DFT results

Compound & Symmetry & Functional & Result \\
\hline
CsPu2Cl7 & Cmmm & r2SCAN+rVV10 & electron band mass 7.30 m0 \\
Mg6PtCu2 & Immm & r2SCAN & shortest Cu–Cu bond length 2.40 angstrom; Mg–Cu nearest-neighbor distance 2.59 angstrom; Mg–Pt nearest-neighbor distance 2.75 angstrom \\
ErZn3P3 & P63/mmc & r2SCAN & mh* (ab plane) 0.36 m0; mh* (∥ c) 0.78 m0 \\
C3H7NO4 & Pna21 & r2SCAN+rVV10 & average net Bader charge per C atom 0.43 e; average net Bader charge per H atom 0.24 e; average net Bader charge per O atom -0.85 e; average net Bader charge per N atom 0.44 e \\